- glassy InGaZnO4, O atom (bonded to 2 In and 1 Ga; 3.65 Å from the defect) at interstitial H (charge +1; as a hydroxyl; nearest metals In at 2.3 Å, Ga at 2.4 Å, In at 2.5 Å, Ga at 2.6 Å and Ga at 2.9 Å): DFT (r2SCAN) (remark: not checked against measurements; a learned potential made the glass; without the cell's charged background, about 0.2 eV higher per unit of positive charge; with the core hole its sign may differ) O 1s XPS binding energy shift (initial-state approximation) referenced to the mean of all O sites in the defect-free film -0.50 eV, initial-state ΔBE(O 1s) vs. the same atom without the defect 0.07 eV
- amorphous GaZnO_x (Ga/Zn = 1/1), O atom (neighbours Ga at 1.83 Å (which has 5 O), Ga at 1.88 Å (5 O), Zn at 1.93 Å (5 O); 3.88 Å from the defect) at interstitial H (charge -1; as H on metal; nearest metals Zn at 1.6 Å, Ga at 2.2 Å, Ga at 2.4 Å, Ga at 2.9 Å and Ga at 3.0 Å): DFT (r2SCAN) (remark: not checked against measurements; a learned potential made the glass; usually not the lowest form at this charge; without the cell's charged background, about 0.2 eV higher per unit of positive charge; with the core hole its sign may differ) O 1s XPS binding energy shift (initial-state approximation) referenced to the mean of all O sites in the defect-free film -1.00 eV, initial-state ΔBE(O 1s) vs. the same atom without the defect -0.25 eV
- amorphous In-Ga-Zn oxide (In:Ga:Zn = 2:1:1), O atom (bonded to 4 In; 3.60 Å from the defect) at interstitial H (charge +1; as a hydroxyl; nearest metals Zn at 2.5 Å, In at 2.5 Å, In at 2.6 Å, Ga at 2.7 Å and In at 3.1 Å): DFT (r2SCAN) (remark: not checked against measurements; a learned potential made the glass; without the cell's charged background, about 0.2 eV higher per unit of positive charge; with the core hole its sign may differ) O 1s XPS binding energy shift (initial-state approximation) referenced to the mean of all O sites in the defect-free film -0.20 eV, initial-state ΔBE(O 1s) vs. the same atom without the defect -0.24 eV
- a-InGaZnO (In:Ga:Zn = 1:3:2), O atom (bonded to 1 In, 2 Ga and 1 Zn; 3.14 Å from the defect) at an O vacancy (charge 0; the missing O was bonded to 1 In, 1 Ga and 1 Zn; nearest metals Zn at 1.5 Å, Ga at 1.6 Å, In at 2.5 Å, Ga at 3.1 Å and Ga at 3.1 Å): DFT (r2SCAN) (remark: not checked against measurements; a learned potential made the glass; with the core hole its sign may differ) O 1s XPS binding energy shift (initial-state approximation) referenced to the mean of all O sites in the defect-free film 0.22 eV, initial-state ΔBE(O 1s) vs. the same atom without the defect 0.13 eV